Simulation summary

## Gd2HgO4 [C2/m]
PBEsol, on the structure from r2SCAN+U, of the electrons alone, at long wavelengths results
refractive index n (PBEsol): 2.248
birefringence Δn calculated with PBEsol: 0.157